bare NiSi(010), in the setting Pnma, whose b is the shortest axis, surface Ni atom (bonded to H and 5 Si, and to Si of the adsorbate; 0.2 Å above the adsorbate-free surface's top heavy atom) beside intact adsorbed trisilylamine, coverage 0.89 per nm²; r2SCAN ΔSCF on r2SCAN+rVV10 geometries (remark: its lab check passed, but had no case like this; the thin slab distorts; the surface is metastable, as it has a lower form; partly dissociated, with a bond stretched by over 18%; at best metastable, as a reacted form is lower); nickel 2p3/2 core-electron binding energy shift (ΔCEBE) from the same level in the substrate: -0.58 eV; Ni 2p3/2 core-level shift excluding final-state screening, relative to the same line of the substrate: -0.40 eV; Ni 2p3/2 XPS shift due to final-state effects, measured from the substrate's own peak: -0.18 eV